DFT results

* In(CH₃)₃ + Si₂H₆ → InH(CH₃)₂ + CH₃SiH₂SiH₃ (gas-phase ligand exchange): transition-state theory with Eckart tunneling on ωB97M-V//ωB97X-D3(BJ) (remark: not checked against measurements) log10(k_∞/k_coll) at 100 °C -22.7, log10(k_∞/k_coll) at 200 °C -19.2, log10(k_∞/k_coll) at 300 °C -16.8, log10(k_∞/k_coll) at 400 °C -15.1
* amorphous oxide with a metal composition of In:Ga:Zn = 1:3:6, Ga atom (bonded to 4 O; 3.72 Å from the defect) at an O vacancy holding two H (charge 0; as two H on metals; the missing O was bonded to 1 In, 1 Ga and 1 Zn; nearest metals Ga at 2.2 Å, Zn at 2.2 Å, In at 2.3 Å, Zn at 3.3 Å and Zn at 3.5 Å): r2SCAN meta-GGA (remark: such values missed their lab check; a learned potential made the glass) C_Q(⁷¹Ga) -17.3 MHz, quadrupole asymmetry parameter η 0.68
* SiO₂(0001) (α-quartz, 9.7 geminal SiOH/nm²), ordered monolayer of the aminosilane C8H21NSi (O-H* + R-SiMe2(NMe2) → O-SiMe2R* + HNMe2, R = butyl), surface density 2.44 molecules per nm², 2 in each cell: BEEF-vdW on rev-vdW-DF2 geometries (remark: this kind of calculation missed its lab check; such changes were mostly too negative) work function shift relative to the uncoated surface, from the vacuum potential step in the absence of band bending -0.95 eV
* amorphous Al₂O₃ with 7.2 OH per 100 Å² of surface, reaction [C2H3O2]* + Mo(cht)(CO)3 → [C2H3O2]Mo(cht)(CO)2* + CO (Mo(cht)(CO)3 = tricarbonyl(cycloheptatriene)molybdenum) at a full inhibitor layer of acetic acid (bound by AcOH + OH* → C2H3O2* + H2O; 5.4 per nm²), surface cell area 1.11 nm²: r²SCAN+rVV10 (remark: not checked against measurements; one patch of a glass that a learned potential made; the reference layer relaxed to a lower form; the slab has a lower form) reaction energy from the separated reactants to the adsorbed products 0.58 eV, energy of the separated products relative to the separated reactants 0.83 eV